DFT results

Formula & Space group & Case & Method & Remark & Volume [Å³ per atom] \\
\hline
tetragonal RhMgN & P4$_2$/mmc, #131 & - & HSE & - & 13 \\
rhombohedral GaGeBi & R$\bar{3}$m, #166 & - & optPBE-vdW & - & 31 \\
Sr2SnO4 & Cmce & -3% biaxial strain in the (100) plane & MACE-MPA-0+D3(BJ) (machine-learned potential) & - & 15 \\
orthorhombic In$_3$VNb$_2$Hf$_6$ & Cmmm, #65 & - & r²SCAN & doubtful & 21 \\